DFT results

With rev-vdW-DF2, we obtain for a 5-layer stack of WSe2 in AbA BcB AbA BcB CbC stacking (registry given bottom first, anions in caps) (remark: not checked against measurements) a mean electrostatic potential at layer 2's atoms minus layer 1's (from the bottom) of -40.8 mV, a mean electrostatic potential at layer 3's atoms minus layer 2's (from the bottom) of 50.2 mV, a mean electrostatic potential at layer 4's atoms minus layer 3's (from the bottom) of -51.3 mV and a mean electrostatic potential at layer 5's atoms minus layer 4's (from the bottom) of -10.7 mV.
Calculations on a 5-layer stack of WS2 in AbA BaB CbC BaB AbA stacking (registry given bottom first, anions in caps) with rev-vdW-DF2 with spin-orbit coupling (remark: not checked against measurements) yield a mean electrostatic potential at layer 2's atoms minus layer 1's (from the bottom) of 9.0 mV, a mean electrostatic potential at layer 3's atoms minus layer 2's (from the bottom) of 60.5 mV, a mean electrostatic potential at layer 4's atoms minus layer 3's (from the bottom) of -60.5 mV and a mean electrostatic potential at layer 5's atoms minus layer 4's (from the bottom) of -9.0 mV.
With optB86b-vdW, we obtain for 5L-MoS2 in the AbA BcB AbA BaB AcA configuration (registry given bottom first, anions in caps) (remark: not checked against measurements) a mean electrostatic potential at layer 2's atoms minus layer 1's (from the bottom) of -48.7 mV, a mean electrostatic potential at layer 3's atoms minus layer 2's (from the bottom) of 56.4 mV, a mean electrostatic potential at layer 4's atoms minus layer 3's (from the bottom) of -0.1 mV and a mean electrostatic potential at layer 5's atoms minus layer 4's (from the bottom) of -65.1 mV.